Relaxed structures from a DFT study of interstitial C near the interface of SiO2 on the polar faces of 4H-SiC (model 3)

They can include metastable forms and reference structures, such as a clean host or a free molecule. Learned potentials proposed many of the starting structures, and made any amorphous part.

A periodic cell (C183H16O124Si238), relaxed in HSE06:
561
Lattice="10.6704 11.089 0 -11.524 11.089 0 -0.2774 0.1456 26.3739" pbc="T T T"
C 4.108 4.49 0.627
C 3.271 7.475 0.594
C 3.691 15.587 0.605
C 2.84 18.58 0.589
C -0.973 3.011 0.743
C 5.502 9.637 0.692
C -5.595 9.653 0.682
C -3.493 11.882 0.672
C 7.597 11.873 0.688
C -6.502 12.615 0.715
C 4.598 12.614 0.709
C -1.399 14.104 0.737
C -4.402 14.851 0.691
C 6.707 14.855 0.681
C 0.03 0.053 0.761
C 1.95 2.182 0.763
C 1.147 5.219 0.759
C -1.806 5.967 0.801
C -4.789 6.714 0.764
C 6.304 6.705 0.778
C 0.33 8.172 0.799
C -2.589 8.977 0.82
C 8.507 8.977 0.827
C -8.694 10.413 0.84
C 2.41 10.411 0.84
C -0.391 11.143 0.754
C 1.526 13.272 0.753
C 0.723 16.311 0.752
C -2.234 17.057 0.798
C -0.1 19.262 0.802
Si 3.283 13.842 1.24
Si -2.252 4.243 1.331
Si 2.857 5.737 1.281
Si -6.091 7.946 1.301
Si 5.004 7.935 1.315
Si -6.918 10.887 1.291
Si 4.184 10.883 1.29
Si -1.755 12.355 1.281
Si 9.337 12.352 1.288
Si -4.793 13.114 1.32
Si 6.306 13.117 1.318
Si -7.818 13.837 1.256
Si 0.296 14.588 1.344
Si -2.684 15.332 1.327
Si -5.687 16.068 1.319
Si 5.418 16.073 1.305
Si 2.435 16.833 1.266
Si 0.72 3.496 1.351
Si -0.11 6.456 1.377
Si -3.073 7.205 1.356
Si 2.027 8.656 1.377
Si -0.871 9.446 1.413
Si -3.924 10.185 1.366
Si 7.169 10.178 1.38
Si -0.538 17.546 1.376
Si -3.502 18.292 1.359
Si 1.596 19.75 1.381
Si -1.301 20.534 1.419
Si -9.906 11.633 1.633
Si 1.196 11.634 1.628
C 0.743 3.498 3.241
C -2.246 4.237 3.223
C 2.88 5.73 3.188
C -3.085 7.216 3.237
C -6.092 7.944 3.197
C 5.004 7.94 3.208
C -3.934 10.164 3.238
C 7.162 10.161 3.249
C -6.934 10.888 3.204
C 4.166 10.888 3.204
C -1.797 12.366 3.203
C 9.298 12.364 3.209
C -4.8 13.109 3.206
C 6.297 13.112 3.205
C -7.807 13.849 3.178
C 3.293 13.852 3.167
C 0.317 14.589 3.234
C -2.674 15.327 3.22
C -5.671 16.068 3.205
C 5.429 16.07 3.195
C 2.455 16.821 3.178
C -3.512 18.305 3.241
C -0.101 6.46 3.258
C 2.038 8.666 3.264
C -0.923 9.427 3.287
C -0.529 17.549 3.257
C 1.609 19.756 3.266
C -1.351 20.515 3.294
C -9.914 11.632 3.422
C 1.186 11.633 3.416
Si 2.454 4.002 3.836
Si -3.525 5.475 3.839
Si 4.579 6.215 3.84
Si -4.378 8.434 3.847
Si -5.227 11.386 3.848
Si -3.088 13.599 3.838
Si 8.009 13.598 3.842
Si -6.092 14.343 3.826
Si 5.007 14.346 3.821
Si 2.029 15.092 3.828
Si -3.953 16.564 3.843
Si 4.154 17.306 3.829
Si 0.306 1.793 3.914
Si -0.536 4.737 3.866
Si 1.607 6.946 3.875
Si -1.375 7.698 3.881
Si 6.718 8.432 3.856
Si -7.358 9.169 3.863
Si 3.74 9.17 3.866
Si 0.766 9.887 3.946
Si -2.221 10.654 3.872
Si 8.875 10.653 3.88
Si 5.871 11.388 3.852
Si -8.185 12.136 3.893
Si 2.916 12.139 3.888
Si -0.118 12.883 3.908
Si -0.963 15.826 3.862
Si 1.18 18.034 3.872
Si -1.802 18.786 3.886
Si 0.337 20.975 3.952
C 2.46 4.002 5.737
C -3.521 5.476 5.733
C 4.585 6.219 5.733
C -4.378 8.43 5.738
C 6.72 8.43 5.748
C -5.226 11.384 5.74
C 5.873 11.384 5.745
C -3.089 13.602 5.735
C 8.009 13.601 5.739
C -6.084 14.346 5.723
C 5.015 14.346 5.72
C 2.035 15.091 5.731
C -3.948 16.566 5.736
C 4.159 17.307 5.725
C 0.318 1.789 5.792
C -0.527 4.741 5.757
C 1.611 6.954 5.765
C -1.379 7.698 5.768
C -7.36 9.174 5.756
C 3.739 9.176 5.759
C 0.761 9.903 5.818
C -2.23 10.65 5.762
C 8.867 10.649 5.771
C -8.198 12.135 5.777
C 2.903 12.136 5.773
C -0.107 12.878 5.786
C -0.953 15.83 5.754
C 1.184 18.041 5.763
C -1.805 18.786 5.774
C 0.332 20.991 5.823
Si -4.801 13.112 6.348
Si -5.659 16.074 6.35
Si 5.438 16.074 6.346
Si 0.756 3.515 6.388
Si -2.235 4.244 6.356
Si 2.887 5.723 6.376
Si -0.096 6.468 6.386
Si -3.091 7.202 6.362
Si -6.084 7.937 6.367
Si 5.013 7.938 6.374
Si 2.042 8.672 6.409
Si -0.955 9.418 6.408
Si -3.942 10.15 6.367
Si 7.156 10.151 6.377
Si -6.927 10.894 6.383
Si 4.172 10.895 6.386
Si -9.915 11.643 6.409
Si 1.185 11.644 6.404
Si -1.812 12.375 6.38
Si 9.285 12.374 6.388
Si 6.297 13.111 6.353
Si -7.784 13.864 6.371
Si 3.315 13.864 6.368
Si 0.331 14.604 6.383
Si -2.661 15.333 6.355
Si 2.461 16.811 6.372
Si -0.523 17.555 6.388
Si -3.517 18.291 6.369
Si 1.614 19.759 6.41
Si -1.382 20.506 6.417
C -2.225 4.249 8.236
C -3.083 7.206 8.243
C -4.803 13.109 8.228
C 6.297 13.106 8.236
C -7.791 13.863 8.25
C 3.309 13.862 8.249
C -2.651 15.339 8.235
C -5.661 16.076 8.234
C 5.436 16.076 8.23
C 0.762 3.516 8.275
C 2.885 5.728 8.263
C -0.088 6.48 8.273
C -6.086 7.935 8.253
C 5.011 7.937 8.261
C 2.039 8.679 8.295
C -0.952 9.424 8.295
C -3.94 10.142 8.252
C 7.16 10.145 8.265
C -6.935 10.893 8.262
C 4.165 10.893 8.267
C -9.92 11.645 8.302
C 1.181 11.645 8.296
C -1.806 12.371 8.254
C 9.291 12.371 8.262
C 0.337 14.604 8.27
C 2.457 16.814 8.26
C -0.515 17.566 8.275
C -3.509 18.294 8.25
C 1.61 19.766 8.297
C -1.378 20.513 8.307
Si -3.941 3.754 8.83
Si -4.366 14.843 8.829
Si -0.108 0.063 8.94
Si 2.041 2.285 8.92
Si -0.95 3.003 8.875
Si 4.153 4.491 8.884
Si 1.183 5.243 8.905
Si -1.797 5.982 8.87
Si -4.788 6.714 8.859
Si 6.31 6.714 8.865
Si 3.308 7.442 8.921
Si 0.333 8.204 8.935
Si -2.652 8.917 8.912
Si -5.652 9.658 8.878
Si 5.448 9.66 8.888
Si -8.639 10.405 8.917
Si 2.461 10.404 8.918
Si -0.533 11.15 8.925
Si -3.514 11.872 8.855
Si 7.59 11.875 8.875
Si -6.52 12.626 8.867
Si 4.58 12.627 8.873
Si 1.617 13.374 8.916
Si -1.375 14.094 8.869
Si 3.727 15.579 8.883
Si 0.756 16.33 8.907
Si -2.223 17.07 8.876
Si 2.882 18.527 8.915
Si -0.096 19.287 8.943
Si -3.08 20.006 8.922
C -3.937 3.757 10.69
C -1.778 5.988 10.748
C -4.778 6.718 10.734
C -3.519 11.86 10.725
C -6.529 12.625 10.747
C -1.373 14.085 10.746
C -4.36 14.845 10.689
C -5.205 17.807 10.739
C -0.948 2.995 10.753
C 4.146 4.492 10.775
C 1.18 5.251 10.797
C 3.302 7.439 10.829
C 0.341 8.225 10.847
C -2.64 8.908 10.821
C -5.654 9.652 10.761
C 5.449 9.655 10.772
C -8.643 10.412 10.809
C 2.459 10.409 10.814
C -0.539 11.162 10.832
C 7.593 11.866 10.755
C 4.572 12.625 10.757
C -9.479 13.383 10.827
C 1.622 13.381 10.823
C 3.719 15.579 10.774
C 0.751 16.334 10.804
C -2.204 17.075 10.758
C 2.875 18.522 10.819
C -3.068 19.996 10.832
C -0.114 0.073 10.855
C -0.09 19.302 10.859
Si -2.22 4.252 11.291
Si -5.223 4.99 11.293
Si -4.801 13.112 11.269
Si 6.3 13.115 11.284
Si -2.642 15.339 11.299
Si -5.649 16.077 11.293
Si 0.736 3.526 11.4
Si -0.083 6.495 11.429
Si -3.072 7.163 11.421
Si -6.072 7.92 11.378
Si 5.027 7.923 11.386
Si -3.941 10.141 11.373
Si 7.162 10.144 11.39
Si -6.926 10.894 11.384
Si 4.176 10.894 11.393
Si -9.918 11.659 11.448
Si 1.181 11.654 11.434
Si -1.856 12.387 11.418
Si 0.314 14.609 11.404
Si -3.5 18.249 11.429
Si -1.412 1.309 11.467
Si 2.874 5.709 11.466
Si -9.043 8.697 11.475
Si 2.051 8.699 11.494
Si -0.947 9.447 11.5
Si -7.761 13.87 11.462
Si 3.338 13.871 11.466
Si 2.446 16.793 11.465
Si -0.513 17.57 11.454
Si -1.376 20.529 11.51
C -2.196 4.265 13.106
C -5.241 4.997 13.106
C -4.806 13.091 13.076
C 6.296 13.094 13.093
C -2.613 15.351 13.119
C -5.665 16.082 13.104
C -6.066 7.886 13.25
C -3.954 10.115 13.246
C 0.705 3.555 13.265
C -0.06 6.522 13.324
C -3.067 7.116 13.343
C 5.034 7.889 13.258
C 7.152 10.12 13.265
C -6.902 10.888 13.267
C 4.197 10.888 13.278
C -9.908 11.683 13.329
C 1.182 11.688 13.315
C -1.913 12.401 13.342
C 0.284 14.617 13.283
C 2.871 5.691 13.425
C -9.007 8.72 13.399
C 2.082 8.724 13.443
C 9.21 12.42 13.442
C -7.725 13.876 13.437
C 3.374 13.877 13.446
C 2.439 16.77 13.421
C -0.488 17.584 13.371
C -3.495 18.199 13.352
C -0.942 9.477 13.454
C -1.37 20.555 13.464
Si -0.59 4.812 13.824
Si -4.353 8.358 13.822
Si 6.747 8.358 13.834
Si -5.196 11.427 13.755
Si 5.905 11.43 13.773
Si -0.188 12.896 13.831
Si -3.242 13.752 13.841
Si 4.205 17.234 13.848
Si 0.289 1.842 13.95
Si -2.815 2.678 13.864
Si -3.559 5.28 13.857
Si 4.641 6.145 13.851
Si -7.237 9.165 13.947
Si -8.157 12.116 13.916
Si 2.936 12.118 13.915
Si -5.873 14.396 13.868
Si 5.227 14.404 13.877
Si -1.01 15.859 13.88
Si -3.987 16.358 13.862
Si 2.391 3.933 14.006
Si 1.634 6.991 14.031
Si -1.378 7.701 13.984
Si 3.86 9.164 13.962
Si -10.285 9.978 14.026
Si -2.319 10.671 13.979
Si 8.785 10.668 14.015
Si 1.964 15.011 14.028
Si 1.225 18.091 14.016
Si -1.808 18.777 14.001
Si 0.802 10.004 14.057
C -3.932 3.758 15.09
C -4.36 14.824 15.082
O -0.931 5.027 15.427
O -4.385 8.251 15.446
O -5.073 11.648 15.37
O 6.039 11.646 15.388
O -0.34 12.979 15.442
O 4.88 5.93 15.458
H -1.385 7.687 15.464
O 6.716 8.254 15.457
O -8.12 11.917 15.54
O 2.988 11.924 15.537
O -1.318 15.937 15.512
O 4.416 17.027 15.46
H -1.826 18.751 15.482
O 2.013 3.613 15.615
O -6.865 9.138 15.58
O 4.232 9.125 15.593
O -2.639 10.682 15.613
O 1.342 18.298 15.65
O 1.663 7.096 15.683
O -10.078 10.155 15.67
O 0.989 10.259 15.701
O 8.47 10.672 15.652
O 1.626 14.736 15.66
Si 0.836 2.526 16.121
H -3.934 3.759 16.175
H -4.358 14.817 16.166
Si -3.987 11.1 16.431
Si -5.539 8.738 16.469
Si 5.557 8.726 16.482
Si 7.111 11.088 16.459
Si -9.19 11.225 16.536
Si 0.587 13.756 16.505
Si 1.949 11.262 16.584
Si -0.629 4.81 16.992
O -0.31 3.223 17.063
Si 4.737 6.025 17.055
O -10.132 12.43 17.072
Si -1.01 15.995 17.097
Si 4.269 17.138 17.054
Si 1.823 6.607 17.223
Si 1.427 17.88 17.209
O -4.792 9.945 17.253
O 6.296 9.934 17.271
O 1.271 12.552 17.32
O -3.62 12.286 17.443
O 0.677 5.551 17.526
O 3.208 5.847 17.458
O -5.872 7.526 17.482
O 5.238 7.508 17.491
O 7.475 12.261 17.486
O -0.411 14.546 17.501
O 0.154 16.997 17.488
O 2.736 16.998 17.478
O 2.673 10.519 17.807
O -8.444 10.63 17.82
O -5.991 15.928 17.791
O 5.034 15.935 17.787
O -1.754 5.442 17.976
O -2.189 16.593 18.039
O 1.74 7.719 18.394
O 1.391 18.984 18.39
Si -3.9 12.741 18.944
Si 7.129 12.741 18.967
O 6.542 14.242 18.979
O -4.437 14.262 19.008
Si -5.751 15.185 19.204
Si 5.233 15.161 19.187
C 1.248 2.954 19.418
Si -1.501 6.188 19.417
O -0.624 7.566 19.429
Si -8.492 10.542 19.432
Si 2.533 10.497 19.418
Si -1.894 17.39 19.45
O -0.999 18.758 19.426
O 3.978 14.224 19.6
Si 0.877 8.138 19.707
O -4.987 11.776 19.674
O 6.063 11.751 19.692
O -2.499 12.622 19.746
O -6.989 14.258 19.675
Si 0.501 19.323 19.715
O 1.126 9.75 19.801
O 8.5 12.717 19.816
O 0.506 2.287 19.93
O -2.967 6.585 19.944
O -7.236 9.598 19.863
O 3.794 9.595 19.906
O -9.906 9.839 19.867
O -3.342 17.835 19.986
O -8.377 12.016 20.104
O 2.573 11.989 20.072
O -5.179 5.177 20.336
O -5.486 16.316 20.321
O -0.738 5.096 20.352
O -1.134 16.307 20.398
O -5.216 7.828 20.507
O 5.856 7.877 20.487
Si 3.362 13.243 20.745
Si -4.347 6.492 20.766
Si -7.611 13.269 20.805
Si -4.741 17.676 20.764
Si -6.305 8.92 21.003
Si 4.745 8.923 21.025
O 0.954 18.699 21.15
O 1.34 7.575 21.168
Si -5.207 11.674 21.286
Si 5.806 11.679 21.302
Si -2.417 12.709 21.351
Si 8.57 12.782 21.42
O -5.49 10.14 21.707
O 5.534 10.15 21.747
O -6.434 12.627 21.71
O 4.545 12.616 21.657
O 2.456 14.136 21.735
Si -0.757 4.462 21.838
O -8.544 14.12 21.809
O -2.013 14.196 21.762
Si -1.171 15.56 21.827
O -1.732 3.181 21.896
O 3.792 8.106 22.029
O -7.281 8.152 22.024
O -1.373 11.666 21.991
O 9.647 11.749 22.023
O -3.869 12.285 21.956
O 7.119 12.319 21.998
O 2.785 5.672 22.106
O 2.395 16.795 22.095
O -3.971 6.31 22.334
Si 2.456 7.247 22.297
O -4.409 17.525 22.342
Si 2.059 18.371 22.288
O 0.696 4.101 22.42
O 0.275 15.285 22.459
Si 2.293 4.229 22.643
Si 1.878 15.354 22.62
O -1.419 5.572 22.788
O -1.962 16.514 22.835
O -2.304 9.576 23.276
O 8.738 9.651 23.29
Si -2.837 5.951 23.418
Si -1.581 11.015 23.448
Si -3.313 17.094 23.435
Si 9.483 11.075 23.47
O 1.604 18.701 23.846
O 2.03 7.57 23.865
O -0.118 11.031 24.129
O -11.238 11.056 24.129
O 2.666 4.184 24.233
O 2.304 15.276 24.196
O -2.505 7.231 24.322
O -2.812 18.372 24.268
Si -3.038 8.72 24.435
Si -3.445 19.819 24.441
O -3.283 4.83 24.465
O -4.646 8.675 24.52
O -2.51 11.861 24.452
O 8.584 11.936 24.49
O -3.915 16.108 24.532
O 6.477 8.587 24.565
O 4.871 15.269 24.612
O -7.137 9.127 24.695
O 3.984 9.067 24.694
O 5.969 11.062 24.683
O -5.171 11.155 24.689
O 6.635 13.482 24.692
O -4.284 13.563 24.667
O -6.305 15.104 24.652
O 4.083 6.361 24.775
O 3.643 17.508 24.768
Si 3.891 4.784 25.133
Si -7.93 7.747 25.051
Si 3.181 7.695 25.056
Si 3.495 15.924 25.11
Si 5.397 9.64 25.215
Si -5.721 9.708 25.2
Si -3.926 12.096 25.191
Si 7.145 12.066 25.213
Si -4.8 14.964 25.217
Si 6.334 14.955 25.2
Si -10.71 11.489 25.582
Si 0.398 11.485 25.578
O 1.361 1.967 25.738
O 0.935 13.056 25.727
O -2.536 9.386 25.809
O 8.559 9.408 25.819
O -9.364 10.554 25.807
O 1.747 10.557 25.806
H -1.215 3.18 26.02
H 0.819 5.356 26.035
H -5.046 6.863 26.044
H -6.777 12.747 25.991
H 4.331 12.741 25.985
H -1.642 14.273 26.014
H 0.387 16.449 26.028
H -2.053 6.13 26.086
H 6.048 6.847 26.058
H 0.052 8.328 26.077
H -2.482 17.226 26.083
H -0.38 19.421 26.08
